{"compound": "HfNi3Ge2", "space_group": "P6_3/mmc", "system": "neutral hafnium vacancy (V_Hf), 36-atom host supercell, chemical potentials taken from the elemental phases", "method": "r²SCAN+rVV10", "defect formation energy [eV]": 3.29}
{"compound": "B2 RhZn", "method": "PBEsol", "volume per atom [Å³ per atom]": 13.1}
{"compound": "Pt5Pd3", "space_group": "P4/mmm", "method": "r2SCAN", "lattice parameter a [Å]": 2.776, "lattice constant c [Å]": 15.68, "mass density [g/cm3]": 17.79, "⟨dNN⟩ [Å]": 2.770, "minimum atomic pair distance r_min [Å]": 2.770}
{"compound": "ScSbO4", "space_group": "I4_1md", "system": "neutral antisite scandium on the antimony sublattice (Sc_Sb), 24-atom host supercell, chemical potentials taken from the elemental phases", "method": "PBEsol", "defect formation energy [eV]": -1.79}